compound; space group; system; method; remark; result; measured
Ni2Al3Si; P-4m2; -; r2SCAN; -; "calculated density 4.38 g/cm3; energy above the convex hull of competing phases 46 meV atom⁻¹; cohesive energy E_c 4.61 eV/atom; density of states at the Fermi level 0.36 per eV per atom"; -
Sr2Pt7AlAs3; I-4m2, #119; -; r2SCAN; -; "shear modulus 39 GPa; Young's modulus of elasticity 107 GPa"; -
Er2Hg3Ga; P3m1, #156; -; r2SCAN; -; bulk elastic modulus 80 GPa; -
Ga4Hf5O16; C2/m, #12; -; r2SCAN; -; "calculated density 7.77 g/cm3; energy above the convex hull of competing phases 53 meV atom⁻¹; cohesive energy E_c 6.61 eV/atom"; -
TlGaO2; C2; -; r²SCAN+rVV10; -; magnetic moment per atom 0.00 μ_B/atom; -
AlPTe4; P-42c, #112; temperature: 900, bands: hse06, carriers: electrons, doping: 19; phonons at Γ and the response to a field (r²SCAN+rVV10); -; "static permittivity entered in the AMSET transport calculation 14.0; effective polar phonon energy 11 meV"; -
CdInPS; R3m; temperature: 300; Boltzmann equation in PET-MAD, on a structure that the potential relaxed and DFT didn't; -; "isotropic average of the lattice thermal conductivity κ_l at 300 K from MLP-based BTE calculations 16.97 W/(m·K); lattice thermal conductivity (LTC) along the highest-LTC direction, MLFF-based BTE, 300 K 17.26 W/(m·K); lattice contribution to the thermal conductivity at 300 K, minimized over direction (Boltzmann equation, ML interatomic potential) 16.39 W/(m·K); κ_L,max/κ_L,min at 300 K (MLIP, BTE) 1.05; average isotopically pure lattice thermal conductivity at 300 K (BTE, machine-learning potential) 17.49 W/(m·K); average phonon linewidth as a percentage of frequency at 300 K from a BTE calculation with a machine learning potential (MLP) 0.74 %"; -
tetraphosphorus triselenide; R3m, #160; -; r2SCAN; -; volume per atom 29.4 Å^3/atom; -
molybdenum dichloride dioxide; C2/m, #12; -; r2SCAN; -; magnetic moment per atom 0.00 μ_B/atom; -
Al4SiS3; P-3m1; -; a learned potential, on a structure that the potential relaxed and DFT didn't; -; "volume after relaxation with a machine-learning interatomic potential instead of DFT 21.58 Å^3/atom; MLFF formation energy E_form of the MLFF-optimised structure without DFT re-optimisation -0.669 eV/atom; MLIP energy above competing phases (MLIP-relaxed structure, no DFT relaxation) 158 meV atom⁻¹"; -
Ta3Os; P4/mmm, #123; (001) facet; r2SCAN; -; WF 3.47 eV; -
Cd6Si5Sb12; I-43m, #217; -; r2SCAN; -; "calculated density 4.87 g/cm3; cohesive energy E_c 2.55 eV/atom; density of states at the Fermi level 0.04 per eV per atom"; -
Tm15H4O15F11; P3m1, #156; -; r2SCAN; -; enthalpy of formation -3.83 eV/atom; -
KPaO3; R-3c, #167; -; r²SCANh; -; "high-frequency relative permittivity 3.89; lowest optical phonon frequency at Γ 25 cm⁻¹; highest phonon frequency at Γ with the non-analytical term correction 839 cm⁻¹"; -
Ga3OCl4; P-1, #2; -; r²SCAN+rVV10; -; "shear modulus 10 GPa; Young's modulus of elasticity 25 GPa"; -
Tl4SnTe2Se; I4/mcm, #140; -; r²SCAN+rVV10; -; "calculated density 8.71 g/cm3; energy above the convex hull of competing phases 41 meV atom⁻¹; cohesive energy E_c 2.91 eV/atom; density of states at the Fermi level 0.01 per eV per atom"; -
InAs; Pbca; temperature: 300, grain: 50; Boltzmann equation in PET-MAD, on a structure that the potential relaxed and DFT didn't; -; average lattice thermal conductivity at 300 K for a grain size of 50 nm (BTE, machine-learning potential) 2.73 W/(m·K); -
ordered Sr0.5Ca0.5O; R-3m, #166; -; r2SCAN; -; magnetic moment per atom 0.00 μ_B/atom; -
Sc6Mg2Zn; I4/mmm; -; LDA; -; enthalpy of formation -0.08 eV/atom; -
LuNbO3; Amm2, #38; -; r²SCAN+rVV10; -; magnetic moment per atom 0.00 μ_B/atom; -
CuGaTeSe; Cc, #9; -; r²SCAN+rVV10; -; magnetic moment per atom 0.00 μ_B/atom; -
Cu6Zn2Al; Immm, #71; spin-orbit: if heavy; r2SCAN; -; 300 K resistivity of 8-nm-wide square nanowires from r2SCAN, corrected for spin-orbit interaction where applicable 11.2 uOhm cm; -
BaLaSbSe; R3m, #160; -; HSE06; with a line 95% as strong at 98 cm⁻¹; strongest IR-active phonon frequency from the HSE06 hybrid functional 110 cm⁻¹; -
Hg3O2; Cc, #9; -; r²SCAN+D4; -; magnetic moment per atom 0.00 μ_B/atom; -
NaMgBrCl2; Pnma, #62; -; DD-RSH-CAM with spin-orbit coupling; -; theoretical E_g^dir − E_g (DD-RSH-CAM) 0.00 eV; -
cesium stannate; Cmcm, #63; (111) facet; r2SCAN; -; specific surface energy 0.44 J/m2; -
LiAl2VN4; Pmn21, #31; -; at 0 K, r²SCAN; -; "maximum clamped Pockels coefficient r^S 2.34 pm/V; highest ratio of constant-strain n³r to relative permittivity along the field 2.58 pm/V; maximum clamped electro-optic figure of merit n³r 27.3 pm/V"; -
Rh3Sn2Bi; P6/mmm, #191; -; r2SCAN; -; magnetic moment per atom 0.00 μ_B/atom; -
V4O9; C2/c, #15; -; r²SCAN+U; -; "calculated density 4.42 g/cm3; energy above the convex hull of competing phases 35 meV atom⁻¹"; V4O9 (orthorhombic, Pnma): density = 3.77 g/cm³ (X-ray density)
CdMnIn4O8; F-43m, #216; -; r²SCAN+U; -; magnetic moment per atom 0.00 μ_B/atom; -
TaMoB2; Amm2, #38; -; r2SCAN; -; "calculated density 11.53 g/cm3; energy above the convex hull of competing phases -5 meV atom⁻¹; cohesive energy E_c 7.20 eV/atom; density of states at the Fermi level 0.37 per eV per atom"; -
Ta3B4; Immm, #71; (141) facet; r2SCAN; -; WF 3.95 eV; -